| formula | space group | system | lab value | theory | remark | result |
|---|---|---|---|---|---|---|
| Au3Cu2(1 1 0) | #139 | t_film = 8.0 Å | Cu0.4Au0.6 (alloy): mean surface energy = 0.91 J/m² (1123 K) | WC | doubtful: it includes the strain energy of another functional's geometry | specific surface energy 1.65 J m⁻² |
| Sn5Se5S(0 1 0) | #12 | t_film = 8.7 Å | - | r²SCAN | - | density of electronic states g(E) within roughly 0.2 eV on either side of the Fermi level 0.337 states/eV per atom |
| Fe8Pt6CoPd | #2 | - | - | HSE12s | doubtful: the cells may differ in a second way, such as a distortion that only some of them made, so their differences needn't come from the stated change | density of electronic states g(E) within roughly 0.4 eV on either side of the Fermi level 0.268 states/eV per atom; spin polarization ratio near the Fermi energy -35.74 % |
| HfZr3S7Se | P3m1 | - | - | r2SCAN+D3(BJ) | - | theoretical widest band gap in the vicinity of the Fermi level 0.789 eV; theoretical occupied-unoccupied gap 0.789 eV |
| MoMnCo2 | #123 | neutral vacant Mo site, relative to the pure elements, supercell of 32 atoms | - | r2SCAN+rVV10 | doubtful: it includes the strain energy of another functional's geometry | formation energy E_f 3.05 eV |
| Ag3Cu4(1 0 0) | #139 | t_film = 4.2 Å | - | LDA | - | work function 4.40 eV |
| PtNi3 | #65 | Ga substitutional on Pt, 1 out of 8 | - | r²SCAN | - | substitution energy E_sub -0.69 eV |
| HfTa2NbN4 | #156 | neutral Hf on the Nb site, 32-atom simulation cell | - | r²SCAN | - | density of electronic states g(E) within roughly 0.4 eV on either side of the Fermi level 0.225 states/eV per atom |